Calculated properties

| crystal | symmetry | theory | magnetic moment per atom [μ_B/atom] |
|---|---|---|---|
| cubic Rh2ZrIn | No. 225 | PBE | 0.00 |
| TiGe2 | I4/mmm | r2SCAN | 0.00 |